C on O's site near the interface of amorphous Al2O3 on amorphous InGaZn4O7, 6.6 Å into the amorphous InGaZn4O7 from interface 1 by TASK (remark: one site in one model; the glass itself may hold the carrier; includes a wider rearrangement of the stack; the same calculation in HSE06 missed its lab check) => Fermi level above the amorphous InGaZn4O7 VBM at which charge states +2 and -2 have equal formation energy 1.68 eV
Ga_Hf defect near the interface between amorphous HfO2 and the amorphous InGaZn4O7 beneath it, 6.0 Å deep in the a-HfO2 layer measured from interface 2, bonded to 6 O by HISS (remark: one site in one model; the glass itself may hold the carrier; involves a charge at which the stack's own anions bond to each other; the same calculation in HSE06 missed its lab check) => Fermi level above the amorphous InGaZn4O7 VBM at which charge states +2 and +1 have equal formation energy 0.46 eV